| crystal | case | method | remark | r(C–Ni) for the newly formed bond, product [Å] |
|---|---|---|---|---|
| NiCl2(10-14) | ligand transfer Cl* + Zn(C2H5)2 → C2H5* + ZnCl(C2H5), which hands C2H5 to a top Ni atom (originally bonded to 5 Cl), 1.44 nm² cell | r2SCAN+rVV10 | its electronic state is in doubt | 1.93 |